{"compound": "HfTiRu2", "space_group": "P4/mmm", "method": "r²SCAN", "ρ [g/cm3]": 11.37, "energy above the convex hull of competing phases [meV atom⁻¹]": 30, "cohesive energy Ec [eV/atom]": 6.73, "D(EF) [per eV per atom]": 0.19}
{"compound": "orthorhombic ScNiP", "space_group": "Pnma", "method": "r²SCAN", "ρ [g/cm3]": 5.39, "energy above the convex hull of competing phases [meV atom⁻¹]": -68, "cohesive energy Ec [eV/atom]": 5.30, "D(EF) [per eV per atom]": 0.05}
{"compound": "tetragonal AcRh₂Ga₂", "space_group": "P4/nmm", "method": "r²SCAN", "ρ [g/cm3]": 9.68, "energy above the convex hull of competing phases [meV atom⁻¹]": 13, "cohesive energy Ec [eV/atom]": 4.87, "D(EF) [per eV per atom]": 0.43}
{"compound": "La12Ni6Ga", "space_group": "Im-3", "method": "r²SCAN", "ρ [g/cm3]": 6.62, "energy above the convex hull of competing phases [meV atom⁻¹]": -1, "cohesive energy Ec [eV/atom]": 4.37, "D(EF) [per eV per atom]": 0.96}
{"compound": "rhombohedral Mg₃IrO₆", "space_group": "R3̄", "method": "r²SCAN", "ρ [g/cm3]": 5.54, "cohesive energy Ec [eV/atom]": 5.00}
{"compound": "Hf2Ti3N4", "space_group": "P-3m1", "method": "revTPSS", "ρ [g/cm3]": 8.99, "D(EF) [per eV per atom]": 0.42}
{"compound": "stannite Cu₂HgGeS₄", "method": "r2SCAN+rVV10", "ρ [g/cm3]": 5.59, "energy above the convex hull of competing phases [meV atom⁻¹]": -1, "cohesive energy Ec [eV/atom]": 3.54, "experiment": "density = 5.5339 g/cm³ (low-temperature tetragonal, calculated from X-ray cell)"}
{"compound": "monoclinic MnCo₄Sn₆", "space_group": "Cm", "method": "r²SCAN", "ρ [g/cm3]": 8.31, "energy above the convex hull of competing phases [meV atom⁻¹]": 124, "cohesive energy Ec [eV/atom]": 3.71, "D(EF) [per eV per atom]": 0.43}
{"compound": "trigonal In₂Te", "space_group": "P3̄m1", "method": "r2SCAN+rVV10", "ρ [g/cm3]": 6.56, "energy above the convex hull of competing phases [meV atom⁻¹]": 24, "cohesive energy Ec [eV/atom]": 2.87, "D(EF) [per eV per atom]": 0.32, "experiment": "In2Te (phase not stated): density = 6.47 g/cm³"}
{"compound": "filled skutterudite BaOs₄Sb₁₂", "system": "NSP calculation", "method": "r²SCAN", "ρ [g/cm3]": 9.43, "cohesive energy Ec [eV/atom]": 4.06, "D(EF) [per eV per atom]": 0.75}
{"compound": "rhombohedral Ni₂AuSn₄", "space_group": "R3̄m", "method": "r2SCAN+rVV10", "ρ [g/cm3]": 9.64, "energy above the convex hull of competing phases [meV atom⁻¹]": -9, "cohesive energy Ec [eV/atom]": 4.14, "D(EF) [per eV per atom]": 0.34}
{"compound": "monoclinic Sc₂₄Hf₈N₃₂Br", "space_group": "Cm", "system": "NSP calculation", "method": "r²SCAN", "ρ [g/cm3]": 6.66, "cohesive energy Ec [eV/atom]": 6.67, "D(EF) [per eV per atom]": 0.174}
{"compound": "triclinic CaAsP₂", "space_group": "P1̄", "method": "r²SCAN", "ρ [g/cm3]": 3.45, "energy above the convex hull of competing phases [meV atom⁻¹]": 9, "cohesive energy Ec [eV/atom]": 3.65}
{"compound": "tetragonal Li₂FePd₃", "space_group": "P4/mmm", "method": "r²SCAN", "ρ [g/cm3]": 8.06, "energy above the convex hull of competing phases [meV atom⁻¹]": 19, "cohesive energy Ec [eV/atom]": 3.67, "D(EF) [per eV per atom]": 0.41}
{"compound": "tetragonal CaMnGe", "space_group": "P4/nmm", "method": "r²SCAN", "ρ [g/cm3]": 4.34, "energy above the convex hull of competing phases [meV atom⁻¹]": -93, "cohesive energy Ec [eV/atom]": 3.68}
{"compound": "tetragonal MgBeSi₂As₄", "space_group": "I4̄", "method": "r²SCAN", "ρ [g/cm3]": 3.82, "energy above the convex hull of competing phases [meV atom⁻¹]": 47, "cohesive energy Ec [eV/atom]": 3.60}
{"compound": "orthorhombic Pd₆Ag₅Ga", "space_group": "Immm", "method": "r²SCAN", "ρ [g/cm3]": 10.92, "energy above the convex hull of competing phases [meV atom⁻¹]": 6, "cohesive energy Ec [eV/atom]": 3.70, "D(EF) [per eV per atom]": 0.24}
{"compound": "tetragonal Ti₈ON₄", "space_group": "P4̄m2", "method": "r²SCAN", "ρ [g/cm3]": 5.05, "energy above the convex hull of competing phases [meV atom⁻¹]": 53, "cohesive energy Ec [eV/atom]": 6.26, "D(EF) [per eV per atom]": 0.60}
{"compound": "rhombohedral Pd₂Ag₃", "space_group": "R3̄m", "method": "r²SCAN", "ρ [g/cm3]": 11.01, "energy above the convex hull of competing phases [meV atom⁻¹]": 10, "cohesive energy Ec [eV/atom]": 3.43, "D(EF) [per eV per atom]": 0.43}
{"compound": "tetragonal Cd₂SeS", "space_group": "P4̄m2", "method": "GGA-PBEsol", "ρ [g/cm3]": 5.29, "energy above the convex hull of competing phases [meV atom⁻¹]": 6}
{"compound": "orthorhombic NeMo₁₂N₉", "space_group": "Imm2", "system": "NSP calculation", "method": "r²SCAN", "ρ [g/cm3]": 8.75, "cohesive energy Ec [eV/atom]": 5.07, "D(EF) [per eV per atom]": 0.281}
{"compound": "MnGaGe", "space_group": "P4/nmm", "method": "r²SCAN", "ρ [g/cm3]": 6.75, "energy above the convex hull of competing phases [meV atom⁻¹]": 41, "cohesive energy Ec [eV/atom]": 3.43, "D(EF) [per eV per atom]": 0.43}
{"compound": "monoclinic GaAl₂P₃", "space_group": "Cc", "method": "r2SCAN+rVV10", "ρ [g/cm3]": 2.95, "energy above the convex hull of competing phases [meV atom⁻¹]": 3, "cohesive energy Ec [eV/atom]": 4.19}
{"compound": "alpha″-Cd₃As₂", "method": "r2SCAN+rVV10", "ρ [g/cm3]": 6.33, "energy above the convex hull of competing phases [meV atom⁻¹]": -34, "cohesive energy Ec [eV/atom]": 2.17, "D(EF) [per eV per atom]": 0.00, "experiment": "density = 6.25 g/cm³ (D5_9)"}